Within PBEsol, ordered Ga0.5Al0.5N in P4/mmm (remark: without LO-TO splitting) is found to have a highest zone-center phonon frequency of 641 cm-1.
Hf2PtSe8Sn in P2/m was studied in BEEF-vdW, where its formation energy equals -0.8 eV/atom.
Within r²SCAN, AgAuCs4Cu2 in Pmm2 is found to have a density of 4.936 g/cm³, a mean distance to the nearest neighbour of 2.996 Å, a lattice constant a of 4.950 Å, a lattice constant b of 5.552 Å, a lattice constant c of 11.79 Å and a mean distance from Au to its 2 nearest neighbours of 2.522 Å.
In3GaSb4 in I-42m was studied in PET-OMat-S (machine-learned potential) (remark: without LO-TO splitting), where its highest zone-center phonon frequency equals 187 cm-1.